* TaNbCN (Pmm2), +2% uniaxial deformation along [010], cell otherwise fixed: DFT (PBE) computed bandgap energy 0.0 eV
* 3R-WS2 (R3m), +1.2% shear strain between [1-100] and [0001]: PBE0 computed bandgap energy 2.1 eV; vs expt.: unstrained WS2 (3R, R3m): optical gap 2.07 eV